CoSi2(111) without adsorbates, its outer trilayer consisting of one Co plane between two Si planes, surface Si atom (bonded to 3 Co and 2 Si, and to Cl and Hf of the adsorbate; level with the adsorbate-free surface's top heavy atom; one of 2 alike) beside intact adsorbed HfCl4, coverage = 0.91/nm2 by r²SCAN+rVV10 (remark: at best metastable, as a reacted form is lower) → distance from Si to its nearest bonded Co neighbour 2.24 Å, Si-Co bond length (max) 2.28 Å, d_min(Si–Si) 2.56 Å, largest bonded Si–Si distance 2.58 Å, d(Si–Cl_ads) 2.33 Å, d(Si–Hf_ads) 3.00 Å